First-principles data

Task: estimate the transition-state theory on rev-vdW-DF2//r2SCAN+rVV10 result for the reaction O-Hf(C5H5)(NMe2)2* + H → O-Hf(C5H5)(NMe2)* + HNMe2 (ligand's removal by a hydrogen atom; following O-H* + HfCp(NMe2)3 → O-Hf(C5H5)(NMe2)2* + HNMe2; the grafted Hf is bonded to one O of the surface) on α-cristobalite SiO₂(101) with 4.9 Q3 silanols (single Si-OH) per nm² (1.63 nm² cell) (remark: not checked against measurements; the surface has already gained unpaired spins).
Answer: log10 of the rate constant of crossing the barrier in s⁻¹ (from the adsorbed state, 100 °C) 10.0, log10 of the rate constant of crossing the barrier in s⁻¹ (from the adsorbed state, 200 °C) 10.7, log10 of the rate constant of crossing the barrier in s⁻¹ (from the adsorbed state, 300 °C) 11.1 and log10 of the rate constant of crossing the barrier in s⁻¹ (from the adsorbed state, 400 °C) 11.4

Q: What does transition-state theory on HSE06-D3(BJ)//r2SCAN+rVV10 with a CCSD(T) cluster correction give for the reaction SnH4(g) + H* → SnH3* + H2(g) (exchange with a surface group; the two bonds swap partners) at a surface Si atom that is rebonded to a step on H-covered Si(001)-2×1 with rebonded SB steps (4.73 nm² cell) (remark: not checked against measurements; a lower path may exist)?
A: The log10 of the rate constant of crossing the barrier in s⁻¹ (from the adsorbed state, 800 °C) is 0.6.

Task: estimate the transition-state theory on HSE06-D3(BJ)//r2SCAN+rVV10 with a ωB97M-V cluster correction result for the reaction CH3* + H* → CH4(g) (recombinative desorption) at neighbouring atoms of two dimers in one row (Ge-CH3 and Ge-H) on H/Si(001)-(2×1), H-covered everywhere but the reaction site (2.36 nm² cell) (remark: r2SCAN+rVV10 missed its lab check on barriers; a state with two lone dangling bonds may have a lower, spin-polarized form).
Answer: log10 of the rate constant of crossing the barrier in s⁻¹ (from the start of the path, 400 °C) -7.9, log10 of the rate constant of crossing the barrier in s⁻¹ (from the start of the path, 600 °C) -3.0, log10 of the rate constant of crossing the barrier in s⁻¹ (from the start of the path, 800 °C) 0.0 and log10 of the rate constant of crossing the barrier in s⁻¹ (from the start of the path, 1000 °C) 2.1